Simulation summary

BaTaNO2 (P4mm) was studied in RPA@r2SCAN, where its ΔH_f equals -2.56 eV/atom.
alpha-copper gallium oxide was studied in RPA@r2SCAN, where its ΔH_f equals -1.58 eV/atom.
Rb₂TlNO₄ (Imm2) was studied in LDA, where its ΔH_f equals -1.06 eV/atom.
Within TM, Nb4InC2P (P-6m2) is found to have a ΔH_f of -0.74 eV/atom.
Within LDA, AgLa₂C₃O₉F (P6̄m2) is found to have a ΔH_f of -2.43 eV/atom.
Within RPA@r2SCAN, VNi₂Ag (P4/mmm) is found to have a ΔH_f of 0.02 eV/atom.
BaSr₅S₂Se₄ (Cm) was studied in HSE06, where its ΔH_f equals -2.28 eV/atom.
Within PET-OMat-S (machine-learned potential), Pb₄CdTe₅ (Immm) is found to have a ΔH_f of -0.38 eV/atom.
In experiments on AgGaSe2 (I-42d), the formation enthalpy is -239.4 kJ/mol (298 K, EMF). chalcopyrite silver gallium selenide was studied in PET-OMAD-S (machine-learned potential), where its ΔH_f equals -0.41 eV/atom.
Nb₄SiCN₂ (Pmm2) was studied in PET-OMat-S (machine-learned potential), where its ΔH_f equals -0.44 eV/atom.
Within r2SCAN, Cs3TeO4H (P-43m) is found to have a ΔH_f of -1.24 eV/atom.
AlPbO₃ (P3̄1m) was studied in r2SCAN, where its ΔH_f equals -2.05 eV/atom.